{"compound": "OH⁻-mediated Si–N bond scission in the SiCN model cluster Si(NH2)3-NHSi(CH3)3 in water", "system": "with 3 extra explicit water molecules and 1 M etchant, via an associative route", "method": "r2SCAN-D4/SMD//B3LYP-D4", "remark": "this method missed its lab check", "reactant-complex free energy at 25 °C, referenced to the free reactants [kJ/mol]": 21.4, "Gibbs free energy of the first transition state (Si-O bond formation) relative to the separated reactants at 25 °C [kJ/mol]": 69.5, "G(first intermediate, adduct) − G(separated reactants) at 25 °C [kJ/mol]": 41.6, "ΔG of TS2 vs. separated reactants (H transfer, 25 °C) [kJ/mol]": 56.7, "second-intermediate free energy referenced to the free reactants (adduct, 25 °C) [kJ/mol]": 44.7, "G_rel of the product complex (25 °C, reference: infinitely separated reactants) [kJ/mol]": -22.7}
{"compound": "slab model of the monoclinic HfO2 (-111) surface (P21/c, free-standing, 6 cation layers)", "system": "2×1 cell, bare, doped with 2 Al for Hf and 1 O vacancy per 87 Å² cell, dopants in the second cation layer", "method": "r2SCAN on r2SCAN+rVV10 geometries", "remark": "the same calculation in r2SCAN+rVV10 missed its lab check", "Al segregation energy with respect to the middle of the slab (negative values favor segregation) [eV per Al]": -0.179}
{"compound": "thermal ALD of Ru on Ru(0001) from RuCl4, then H2O", "system": "doses: 10 Pa for 2 s then 100 Pa for 10 s, with 5 s purges", "method": "a mean-field microkinetic model on rev-vdW-DF2 (worse than guessing on published processes)", "remark": "this model missed its lab check; no growth of Ru, with solid RuO2 favoured; that may be false, as this functional puts deposition too far uphill; a gap in growth may be false, as a full layer can jam in the model", "net GPC (Ru, 300 °C) [atoms/nm²]": 0.00}
{"compound": "In-Ga-Zn oxide (amorphous, 4:2:3 metal atomic ratio)", "system": "In atom (bonded to 6 O at 2.11 to 2.32 Å), pristine, quenched model 5", "method": "r2SCAN meta-GGA", "remark": "such values missed their lab check, which had only other elements; a learned potential made the glass", "¹¹⁵In C_Q [MHz]": -134, "ηQ": 0.51}
{"compound": "gas-phase formation of SnCl3I and HCl from SnCl4 and HI by protonolysis", "method": "PW6B95-D3(BJ)//ωB97X-D3(BJ)", "enthalpy change from reactants to products at 298 K [kJ/mol]": -25.3}
{"compound": "B2H6/hydroxylated m-ZrO2(-111), bridging OH density 4.5 nm⁻²", "system": "0.75 intact molecules per nm²", "method": "RPBE-D3//r2SCAN+rVV10", "remark": "not checked against measurements; at best metastable, as a reacted form is lower in r2SCAN+rVV10", "adsorption energy (negative if bound) [eV]": -0.49}
{"compound": "amorphous Ta2O5 with 4.7 OH per nm²", "system": "reaction O-H* + HfCl4 → O-HfCl3* + HCl at a full inhibitor layer of acetylacetone (enol) (bound by Hacac + OH* → C5H7O2* + H2O; 3.1 per nm²), 1.27 nm² cell, gas at 10 Pa", "method": "transition-state theory on r2SCAN+rVV10", "remark": "not checked against measurements; one patch of a glass that a learned potential made; the slab has a lower form; with estimated vibrations", "Arrhenius activation energy for reaction from the adsorbed state (250 °C) [eV]": 0.74, "log10 of the prefactor of the reaction from the adsorbed state in s⁻¹ at 250 °C": 13.1, "log10[k(250 °C)/s⁻¹] for the adsorbed precursor state reacting": 6.0, "log10 of the backward rate constant (s⁻¹) at 250 °C": 5.5, "Ea for desorption of the gaseous product (Arrhenius, 250 °C) [eV]": 0.36, "log10 of the pre-exponential of the product desorption step in s⁻¹ at 250 °C": 15.5}
{"compound": "bare wurtzite ZnO(10-10)", "system": "surface Zn atom (bonded to 2 O, and to 2 Cl of the adsorbate; 0.2 Å above the adsorbate-free surface's top heavy atom) beside the adsorbed product of the step MoO2Cl* → MoO2* + Cl* (earlier: MoO2Cl2 dissociates at its bond to Cl), coverage 0.75 per nm²", "method": "HSE06 ΔSCF on r2SCAN+rVV10 geometries", "remark": "its lab check passed, but had no case like this; its calibration, in a metal, may not carry over; the product may have lower forms", "BE(Zn 2p3/2) relative to E_vac of the surface prior to adsorption (single-line experimental calibration) [eV]": 1027.24}